Calculated properties

tetragonal Ba$_{2}$CaSiO$_{5}$ in P-42m, #111 | GGA-PBEsol (remark: doubtful: the cell and its end members may not have kept one structure) | energy of mixing from Ba3SiO5 and Ca3SiO5 in the P-43m structure: 53.92 meV/atom
BaCa2SiO5 in P-42m | LDA (remark: doubtful: it includes the strain energy of another functional's geometry) | energy of mixing from Ba3SiO5 and Ca3SiO5 in the P-43m structure: 69.00 meV/atom